Compound & Symmetry & System & Theory & Calculated widest gap in the density of states around E$_{F}$ [eV] & Calculated energy gap between occupied and unoccupied states [eV] \\
\hline
tetragonal scandium zirconium tantalum oxide (ScZrTaO$_{6}$) & No. 102 & neutral Zr-on-Ta antisite (Zr$_{Ta}$), 36-atom cell & r2SCAN+rVV10 & 3.969 & 0.000 \\